RuW3O8 [Immm] by SG4 (remark: doubtful: the cell and its end members may not have kept one structure) => mixing enthalpy with respect to P42/mnm RuO2 and P42/mnm WO2 -56.28 meV/atom